Compound & Case & Functional & Remark & Result \\
\hline
B_Si substitutional defect at the (101) twin boundary in C54-type TiSi$_{2}$ & one solute atom per 0.80 nm², with a the shortest axis and c the longest & RPBE & not checked against measurements & Rice-Wang change in cleavage work per impurity atom (negative when embrittling), impurity at its minimum-energy site on either cleaved surface -0.64 eV \\
interstitial B at the coincidence interface of tetragonal MoSi2(110) with β-Si3N4(0001) & one solute atom per 0.53 nm², matched at 3:1 surface cells, rotated by 29.9°, Si3N4 strained by 3.1% and 2.8% & GGA-PBEsol & the same calculation in r2SCAN missed its lab check; an idealized interface, with no sites tried inside the Si3N4; the fracture surfaces are metastable; includes a transfer of charge that parted faces wouldn't have & Rice-Wang embrittlement energy per solute atom, signed negative for embrittlers and positive for cohesion enhancers, solute ending up on the Si$_{3}$N$_{4}$ fracture surface 0.54 eV \\
Pb solute atom in the Σ9 (221)/[1-10] symmetric tilt GB of face-centred cubic Cu & one solute atom per 0.77 nm² & r²SCAN & only its sign was checked against measurements & Rice-Wang change in cleavage work per impurity atom (negative when embrittling), impurity at its minimum-energy site on either cleaved surface -2.04 eV; work of separation with solute minus that without, per area (solute at the most stable site of either fracture surface) -0.43 J/m² \\
fcc Al symmetric tilt Σ5 (210)/[001] GB with Cd solute & one solute atom per 0.89 nm² & GGA-PBEsol & only its sign in r2SCAN was checked against measurements & ΔW$_{sep}$ per solute atom (Rice-Wang), as-cleaved solute site, negative for embrittlement -0.29 eV \\
tantalum at the coincidence-lattice interface of molybdenum (110) with the nitrogen-terminated (0001) face of WC-type TaN & one solute atom per 1.05 nm², matched at 15:14 surface cells, rotated by 0.4°, TaN strained by 1.4% and -0.7% & RPBE & the same calculation in r2SCAN missed its lab check; an idealized interface, with no sites tried inside the TaN; the fracture surfaces are metastable & solute-induced change in the work of separation per solute atom in the Rice-Wang model, solute on the Mo side after fracture (negative = embrittling) 0.47 eV \\
interstitial B at the RuAl(110)/Si-terminated 3C-SiC(111) interface & one solute atom per 1.64 nm², matched at 13:20 surface cells, rotated by 16.1°, SiC strained by 0.8% and -1.3% & GGA-PBEsol & the same calculation in r2SCAN missed its lab check; an idealized interface, with no sites tried inside the SiC; a lower, rearranged form isn't counted & Rice-Wang embrittlement energy per solute atom, signed negative for embrittlers and positive for cohesion enhancers, solute ending up on the RuAl fracture surface 0.42 eV \\
Si substituting for Al at the coincidence interface of Al-terminated θ-CuAl2(001) with two sheets of graphene & one solute atom per 1.08 nm², matched at 3:20 surface cells, rotated by 15°, graphene strained by 3.5% and -0.4% & rev-vdW-DF2 & the same calculation in r2SCAN missed its lab check; an idealized interface, with no sites tried inside the graphene & Rice-Wang embrittlement energy per solute atom, signed negative for embrittlers and positive for cohesion enhancers, solute ending up on the CuAl$_{2}$ fracture surface 0.00 eV \\
interstitial O at the coincidence interface of B20 CoSi(001) with Ti(0001) & one solute atom per 1.15 nm², matched at 6:15 surface cells, rotated by 0°, Ti strained by 3.4% and -0.5% & RPBE & the same calculation in r2SCAN missed its lab check; an idealized interface, with no sites tried inside the Ti; the partner has distorted; the interface was relaxed in a higher electronic state; the conductor would break within itself first & solute-induced change in the work of separation per solute atom in the Rice-Wang model, solute on the Ti side after fracture (negative = embrittling) -1.30 eV \\